First-principles data

Al diffusing along the (10-11)[1-210] STGB of hcp Ru | r2SCAN (remark: this method missed its lab check) | segregation energy from the Ru lattice interior, most stable bulk site as reference (negative = stable segregation) -0.51 eV